1. C24H32N6O2S4 [#2]: r²SCAN+rVV10 electron effective mass mn* (density of states) 4.7 m_0, effective conduction band density of states (300 K) 2.5e+20 per cm³, ΔE to next CB 1.16 eV, hole eff. mass 3.8 m_0, valence band DOS mass 5.3 m_0, effective density of states in the valence band at 300 K 3.1e+20 per cm³
2. C2H8Cl2N4O2Zn [P-1]: r²SCAN+rVV10 electron effective mass mn* (density of states) 0.66 m_0, effective conduction band density of states (300 K) 1.4e+19 per cm³, ΔE to next CB 0.76 eV, hole eff. mass 7.5 m_0, valence band DOS mass 7.1 m_0, effective density of states in the valence band at 300 K 4.7e+20 per cm³
3. TlPdInF6 [C2]: DFT (r2SCAN) electron effective mass mn* (density of states) 24 m_0, effective conduction band density of states (300 K) 2.9e+21 per cm³, ΔE to next CB 1.61 eV, hole eff. mass 35 m_0, valence band DOS mass 24 m_0, effective density of states in the valence band at 300 K 2.9e+21 per cm³
4. SnGeO3 [#148]: DFT (r2SCAN) electron effective mass mn* (density of states) 1.0 m_0, effective conduction band density of states (300 K) 2.6e+19 per cm³, ΔE to next CB 0.68 eV, hole eff. mass 1.3 m_0, valence band DOS mass 1.3 m_0, effective density of states in the valence band at 300 K 3.8e+19 per cm³